Task: estimate the MACE-MPA-0 (machine-learned potential) result for oxygen-site sulfur (site 1 of 4) in gallium niobate (C2/m) (1/24 substitution).
Answer: substitution energy 4.0 eV

Task: estimate the r2SCAN+rVV10 result for the neutral hydrogen vacancy in dittmarite-type KH₂CoPO₅ (cell size N_atoms = 40).
Answer: net spin moment of the cell 13 μB and largest spin moment on one atom 2.898 μB

Task: estimate the mBEEF result for Hf₂BC₃ (Imm2) (remark: doubtful: it includes the strain energy of another functional's geometry).
Answer: energy of formation -0.1 eV per atom

Q: What does PET-OMAD-S (machine-learned potential) give for tungsten-site titanium (site 2 of 7) in W₁₃Cr₃ (Amm2) (1/26 substitution)?
A: The substitution energy is -0.5 eV.

Task: estimate the r²SCAN result for ordered Cu₂HgSiTe₃.₅S₀.₅ (P1).
Answer: energy of formation -0.2 eV per atom

Q: What does r2SCAN+rVV10 give for ZrPt₃Se₅Te₃ (P3m1)?
A: The density of states within about 0.4 eV of the Fermi level is 0.316 states/eV per atom.

Q: What does MACE-MPA-0+D3(BJ) (machine-learned potential) give for SrCaZnP₂ (Cmc2₁)?
A: The shear modulus (Hill average) is 36.45 GPa, the Young's modulus (Hill average) is 91.19 GPa, the Poisson's ratio (Hill average) is 0.251, the longitudinal speed of sound in a polycrystal is 5.372 km/s, the transverse speed of sound in a polycrystal is 3.099 km/s and the elastic Debye temperature is 363.9 K.

Q: What does r²SCAN give for the (112̄0) surface plane of ordered In₀.₄Al₀.₆P₀.₆Sb₀.₄ (R3m) (thickness t = 6.2 Å)?
A: The ionization potential is 5.2 eV.